Compound & Case & Theory & Remark & O K-edge XANES onset shift (same atom, with defect minus without) [eV] & O K-edge XAS centroid shift vs. the same atom in the defect-free structure [eV] \\
\hline
amorphous InGaZnO4 of low density (4.75 g/cm³) & O atom (neighbours Ga at 1.84 Å (which has 4 O), Zn at 1.88 Å (3 O), Ga at 1.98 Å (3 O); 3.1 Å from the defect) at an O vacancy (charge 0; the missing O was bonded to 1 Ga and 2 Zn; nearest metals Ga at 1.5 Å, Zn at 1.7 Å, Zn at 2.8 Å, In at 3.1 Å and Ga at 3.6 Å) & LAK with a full core hole on r2SCAN geometries & such values missed their lab check; a learned potential made the glass & -1.03 & -0.06 \\